{"formula": "gas-phase VOCl₃ + Al(CH₃)₃ ligand-exchange product complex before dissociation into VO(CH₃)Cl₂ and Al(CH₃)₂Cl", "case": "singlet", "xc": "r2SCAN-D4//ωB97X-D3(BJ)", "remark": "not checked against measurements", "enthalpy relative to the separated reactants at 298 K [kJ/mol]": -111.6}
{"formula": "gaseous WF5(OEt)⁻", "case": "doublet, anion of: ethoxopentafluorotungsten", "xc": "ωB97X-D3(BJ)", "shortest centre–ligand W–F bond distance [Å]": 1.888, "longest center-to-ligand W–F distance [Å]": 1.943, "R_W–O [Å]": 1.870, "smallest F–W–F bond angle [deg]": 88, "∠(F–W–F)_max [deg]": 179, "minimum F-W-O angle [deg]": 86}
{"formula": "amorphous indium gallium zinc oxide with an atomic ratio of In:Ga:Zn = 3:1:2", "case": "O atom (bonded to 2 Ga and 1 Zn; 2.55 Å from the defect) at an O vacancy holding two H (charge +2; as one H on metal and a hydroxyl; the missing O was bonded to 2 In and 1 Ga; nearest metals In at 2.1 Å, In at 2.4 Å, Ga at 2.4 Å, Ga at 3.2 Å and Zn at 3.5 Å)", "xc": "HSE06 on r2SCAN geometries", "remark": "such values missed their lab check; a learned potential made the glass", "oxygen-17 quadrupolar coupling C_Q [MHz]": 5.32}
{"formula": "an O vacancy near the interface of amorphous Al2O3 on amorphous InGaZnO4", "case": "1.6 Å into the amorphous InGaZnO4 from interface 2, total charge 0, reaction: the O vacancy + H2 → 2 H on its cations", "xc": "RPBE", "remark": "one path at one site in one model; not checked against measurements", "forward energy barrier [eV]": 1.25, "backward barrier [eV]": 0.92, "energy of reaction (final minus initial state) [eV]": 0.33}
{"formula": "HBr* → Br* + H* on Si-terminated tetragonal WSi₂(112)", "xc": "r2SCAN+rVV10//rev-vdW-DF2", "remark": "the same calculation in rev-vdW-DF2 missed its lab check", "reaction barrier measured from the adsorbed reactant [eV]": 0.01, "ETS − E(gas-phase reactant) [eV]": -0.30}
{"formula": "nickel disilicide (NiSi₂)", "sg": "Fm3̄m", "case": "randomly distributed Ni vacancies, 12.1 per 100 lattice sites, or 36% of the Ni sites", "xc": "DFT (PBEsol)", "shortest Ni–Ni distance [Å]": 3.57, "minimum interatomic distance r_min for Ni-Si pairs [Å]": 2.27, "shortest Si–Si distance [Å]": 2.36}
{"formula": "aluminum nitride (AlN)", "case": "beryllium substituting for aluminum", "xc": "hybrid DFT (HSE06)", "remark": "not checked against measurements", "zero-phonon line energy E_ZPL for capture of an electron by the defect with charge 0 [eV]": 4.59, "dFC (electron capture, initial charge state 0) [eV]": 1.19, "average phonon energy for electron capture in charge state 0 [meV]": 63, "lower-bound Huang-Rhys factor for capture of an electron by the defect with charge 0": 18.9, "classical nonradiative multiphonon (NMP) barrier for electron capture in charge state 0 [eV]": 2.42, "luminescence band maximum for radiative capture of an electron by the defect with charge 0 [eV]": 3.40}
{"formula": "amorphous indium gallium zinc oxide with an atomic ratio of In:Ga:Zn = 1:3:2", "case": "O atom (neighbours Ga at 1.89 Å (which has 4 O), Ga at 1.94 Å (4 O), In at 2.18 Å (5 O), Zn at 2.28 Å (4 O); 2.11 Å from the defect) at an O vacancy (charge +1; the missing O was bonded to 1 In, 1 Ga and 1 Zn; nearest metals Zn at 1.7 Å, Ga at 1.9 Å, In at 2.6 Å, Ga at 3.0 Å and Ga at 3.0 Å)", "xc": "DFT (r2SCAN)", "remark": "a learned potential made the glass; this form is never the stable one in HSE06", "s-projected atomic spin population (PAW sphere) [electrons]": 0.008, "p-orbital spin population in the atom's PAW sphere [electrons]": 0.039}
{"formula": "the reaction Ni(tmeda)Cl* + AlH(CH3)2Cl* → NiH(tmeda)Cl* + Al(CH3)2Cl* on Al/Ni-terminated NiAl(110)", "case": "tmeda: tetramethylethylenediamine", "xc": "r2SCAN+rVV10//rev-vdW-DF2", "remark": "the same calculation in rev-vdW-DF2 missed its lab check; an earlier saddle may be higher; further bonds break past the saddle; the top lies below the separated reactants or products", "E_act vs. separately adsorbed reactants [eV]": -0.25}
{"formula": "beta-silicon nitride", "sg": "P6₃/m", "case": "magnesium substituting for silicon paired with hydrogen at an interstitial site, charge -1", "xc": "DFT (r2SCAN)", "remark": "such values missed their lab check", "initial-state Si 2p BE shift vs. pristine bulk (one atom, 3.6 Å from defect center) [eV]": -1.03, "initial-state Si 2p BE shift vs. pristine bulk (one atom, 3.7 Å from defect center) [eV]": -1.00, "initial-state Si 2p BE shift vs. pristine bulk (one atom, 3.9 Å from defect center) [eV]": -1.00}
{"formula": "hexagonal germania", "case": "ruthenium substituting for germanium, with the pure elements as reservoirs", "xc": "hybrid DFT (HSE06)", "remark": "not converged with the cell's size; a hybrid suits this metal reservoir poorly; not checked against measurements", "E_f(q = +3, EF = E_VBM) [eV]": -0.18}
{"formula": "initially bare Ge(100), with buckled dimers (p(2×2)), after adsorbing 3.1 HBr per nm²", "case": "1.28 nm² cell", "xc": "r2SCAN+rVV10", "remark": "this method missed its lab check on level shifts", "modification-induced vacuum level shift, measured against the potential deep inside the slab [eV]": 0.73}